DFT results

| compound | space group | system | method | theoretical band gap [eV] |
|---|---|---|---|---|
| rhombohedral Al2TeSe | R3m | 2D sheet, number of layers: 2 | PBE+D3(BJ) | 1.34 |